Formula, System, Functional, Remark, Electron energy at the peak of the ionization cross section [eV]
gaseous Ga(O2CH)3, name: tris(formato)gallium, binary-encounter-Bethe (BEB) theory on G0W0 levels//ωB97X-D3(BJ), not checked against measurements, 97